Computed values

With r2SCAN+rVV10, we obtain for ZnInGa2As3Te [No. 31] a shear modulus G of 35 GPa and a Young's modulus of 90 GPa.
With RPBE, we obtain for a (0001)-oriented Ni2Ir5Pt2 surface [No. 164] (slab: large) a H adsorption energy (RPBE) of -0.05 eV, an O adsorption energy (RPBE) of 2.22 eV and a hydrogen adsorption energy minus oxygen adsorption energy calculated with the RPBE functional of -2.27 eV.
Calculations on Y2Ni [No. 156] with GGA-PBEsol yield a magnetization M of 0.00 μB per atom.
With r²SCAN, we obtain for La2Hf3 [No. 63] a magnetization M of 0.00 μB per atom.
With r²SCAN, we obtain for BaCd4Al12S21 [No. 42] an incompressibility of 37 GPa.
Calculations on Ni on Cu's site in Cu2Al4S7 [C2] with r2SCAN, against HSE06's band edges yield a donor ionization energy of 2.16 eV, an acceptor level above the VBM of 2.43 eV, a deepest defect level measured from the nearest band edge of 0.98 eV, an acceptor-related emission peak energy of 1.93 eV and a defect capture barrier Eb (classical) of 4.05 eV.
Calculations on LaAlB4 [No. 55] with r²SCAN yield an E_f of -0.39 eV per atom.
Calculations on Ba2GaV2O9 [No. 11] with r2SCAN+U yield an E_f of -2.63 eV per atom.